Compound & System & Functional & Remark & Result \\
\hline
hydroxylated monoclinic ZrO2(-111), with 4.5 bridging OH per nm² & surface Zr atom (bonded to 6 O, and to N of the adsorbate; 1.3 Å below the adsorbate-free surface's top heavy atom) beside intact adsorbed SiMe2(NMe2)2, coverage 0.75 per nm² & r²SCAN ΔSCF on r²SCAN+rVV10 geometries & its lab check passed, but had no case like this; a bond of the surface opens; less sure for a transition metal in a compound & core-level Zr 3d5/2 binding-energy shift (relative to the substrate's own line) 0.20 eV; initial-state part of the Zr 3d5/2 shift (relative to the substrate's own line) 0.22 eV; final-state (screening) part of the Zr 3d5/2 shift (relative to the substrate's own line) -0.02 eV \\
α-cristobalite SiO2(101) with 4.9 single silanols per nm² & Zr atom (in Cl2H2NZr; bonded to N and 2 Cl, and to 2 O of the surface) of the adsorbed product of the step O-ZrCl3* + NH3 → O-ZrCl2(NH2)* + HCl (earlier: ZrCl4 binds at O-H and loses Cl as HCl), coverage 0.61 per nm² & r²SCAN ΔSCF on r²SCAN+rVV10 geometries & not checked against measurements; the product may have lower forms; less sure for a transition metal in a compound & core-level Zr 3d5/2 binding-energy shift (relative to Zr bonded to 4 Cl in gaseous ZrCl4) -1.15 eV; initial-state part of the Zr 3d5/2 shift (relative to Zr bonded to 4 Cl in gaseous ZrCl4) -0.67 eV; final-state (screening) part of the Zr 3d5/2 shift (relative to Zr bonded to 4 Cl in gaseous ZrCl4) -0.48 eV \\